DFT results

1. diamond cubic Si [Fd-3m], Ge on Si's site next to Zn on Si's site, charge 0, spin 1, about Cs symmetry, nucleus: Si with 1 Zn at 2.33 Å and 3 Si at 2.34 Å, 3.98 Å from the atom with the most spin: r2SCAN on HSE06 geometries (remark: the ground state is unsure) net spin on the atom (in its Voronoi cell) 0.012 electrons